Calculated properties

| formula | system | theory | remark | r‡(Mo–F) for the reacting atoms [Å] | r‡(Mo–Ti) for the reacting atoms [Å] | r‡(F–Ti) for the reacting atoms [Å] |
|---|---|---|---|---|---|---|
| clean (100)-oriented TiN surface | reaction MoOF4 → MoOF3* + F* at a full inhibitor layer of butanethiol (bound by BuSH → C4H9S* + ½ H2; 5.6 per nm²), 1.78 nm² cell | r2SCAN+rVV10 | other bonds change too; the inhibitors move aside, over an unknown barrier; the reference layer relaxed to a lower form | 2.32 | 2.52 | 2.05 |